At the DFT-HSE06 level, BaSnF6 (space group #148) shows a theoretical least direct gap of 7.92 eV.